Simulation summary

[r2SCAN] ZrSc3N3 (I-43m, No. 217), interstitial He (He_i): change in total cell magnetisation on addition of one helium atom = 0.00 Bohr magnetons
[HSE06] Bi2WO6 (C2/m): calculated smallest direct gap = 3.33 eV